lead bromoiodide, sheet | GGA-PBE | highest Γ-point phonon frequency of the simulation cell: 126.5 1/cm
GeSc2Se2Te2 [R3m], point defect Br_Se (3-fold site), 1 in 8 | DFT-LDA (remark: doubtful: it includes the strain energy of another functional's geometry) | ΔE_sub: -0.57 eV
Ti3Nb3Bi2 [R32], (10-10) surface, 4.3 Å film | r2SCAN meta-GGA | workfunction: 3.84 eV
B1 calcium monosulfide, (001) surface, 5.6 Å film | GGA-PBE (remark: doubtful: it includes the strain energy of another functional's geometry) | surface energy γ: 0.40 J/m²
GeSi5 [Imm2], (100) surface, 3.9 Å film, hydrogen-capped | GGA-PBEsol | nucleus-to-nucleus film thickness excluding hydrogen atoms: 1.935 Å | smallest separation between two non-hydrogen atoms: 2.342 Å
Si2CGe [R3m], (11-20) surface, 3.5 Å film | GGA-PBE | EA: 4.23 eV
HgZnSe2 [R3m], (11-20) surface, 10.4 Å film | HSE06 hybrid DFT | calculated smallest direct gap: 1.709 eV
TiSnS3Se [P3m1], neutral point defect Sn_i, 24-atom cell | PBE+D3(BJ) (remark: doubtful: the moment doesn't fit the electron count, so bands are partly filled on this k-mesh) | net spin magnetic moment per cell: 0.868 Bohr magnetons | largest local magnetic moment (spin contribution): 0.184 Bohr magnetons